We ran r2SCAN on an O atom (bonded to 1 In and 2 Ga; 2.90 Å from the defect) at an O vacancy holding two H (charge +2; as one H on metal and a hydroxyl; the missing O was bonded to 2 In and 1 Ga; nearest metals Ga at 1.8 Å, In at 2.1 Å, In at 3.0 Å, Ga at 3.7 Å and Ga at 3.7 Å) in amorphous InGaZnO4 (remark: not checked against measurements; a learned potential made the glass; without the cell's charged background, about 0.2 eV higher per unit of positive charge; with the core hole its sign may differ) and found that its initial-state O 1s binding energy relative to the average for oxygen in the defect-free film is 0.17 eV and its initial-state O 1s core-level shift (CLS) from the same atom's binding energy in the pristine structure is 0.42 eV.
When an O atom (bonded to 3 In and 1 Zn; 2.92 Å from the defect) at an O vacancy holding one H (charge -1; as H on metal; the missing O was bonded to 2 Ga and 1 Zn; nearest metals Zn at 1.7 Å, Ga at 1.8 Å, Ga at 2.6 Å, Zn at 2.9 Å and In at 3.2 Å) in amorphous In-Ga-Zn oxide (In:Ga:Zn = 2:1:2) is calculated with r2SCAN (remark: not checked against measurements; a learned potential made the glass; it may ionize in a larger cell; metals trap two of the electrons, and in HSE06 such forms are almost never as stable as charge +1; includes a lasting rearrangement of the glass; without the cell's charged background, about 0.2 eV higher per unit of positive charge; with the core hole its sign may differ), the initial-state O 1s binding energy relative to the average for oxygen in the defect-free film is 0.13 eV and the initial-state O 1s core-level shift (CLS) from the same atom's binding energy in the pristine structure is -0.02 eV.